Simulation summary

We ran ωB97X-D3(BJ) on the gas-phase oxidative addition Ru(CH2CHCHCH2)(CO)2 + SiH2Cl2 → Ru(CH2CHCHCH2)(SiH2Cl)Cl(CO)2 and found that its Hirshfeld charge on the Ru in the product is 0.26 e.
We ran ωB97X-D3(BJ) on the gas-phase oxidative addition Ru(tmm)(CO)2 + SiHCl3 → RuH(SiCl3)(tmm)(CO)2 (tmm: trimethylenemethane) (remark: a species has a lower, rearranged form; the bond is only partly broken in the product) and found that its Hirshfeld charge on the Ru in the product is 0.28 e.